First-principles data

| crystal | space group | theory | theoretical energy band gap [eV] | measured |
|---|---|---|---|---|
| rhombohedral chromium aluminum carbide (Cr2AlC) | R3m, rhombohedral | DFT-LDA | 0.00 | Cr2AlC (MAX phase, P63/mmc): band gap 0 eV (a metal, no gap) |